DFT results

Crystal	System	Theory	Remark	Ga 1s binding energy shift without final-state effects, relative to the Ga average in the defect-free film [eV]	Change in the atom's initial-state Ga 1s binding energy on introducing the defect [eV]
a-InGaZnO4 at a low density of 5.53 g/cm³	Ga atom (bonded to 4 O; 2.92 Å from the defect) at interstitial H (charge +1; as a hydroxyl; nearest metals Zn at 2.4 Å, In at 2.6 Å, In at 2.7 Å, Ga at 2.9 Å and In at 3.4 Å)	r2SCAN meta-GGA	not checked against measurements; a learned potential made the glass; includes a lasting rearrangement of the glass; without the cell's charged background, about 0.2 eV higher per unit of positive charge; with the core hole its sign may differ	0.18	-0.07